DFT results

## ScAl7N8 (Cm)
hybrid DFT (HSE06) results
volume: 10.8 Å³/atom

## Ta3Zn2Al10 (C2/m)
DFT (r2SCAN) results
volume: 15.8 Å³/atom